We ran AMSET without the carriers' screening of phonons (r2SCAN's bands fitted to HSE06's, with spin-orbit coupling) on monoclinic Sc$_{2}$GeTe$_{4}$ in C2/m and found that its Fröhlich scattering fraction for electrons in the impurity-free crystal at room temperature is 98 %, its ratio of the maximum n-type power factor along the best axis to the worst-axis power factor at the same carrier concentration (AMSET, 300 K) is 1.1, its peak n-type thermoelectric power factor S²σ at room temperature along the most favorable axis, from AMSET is 18.1 μW/(cm K²), its n-type electrical conductivity from AMSET at a carrier density of 10¹⁹ cm⁻³ and T = 300 K is 119 S/cm and its AMSET-calculated mobility at room temperature for an electron concentration of 10¹⁹ cm⁻³ is 74 cm²/Vs.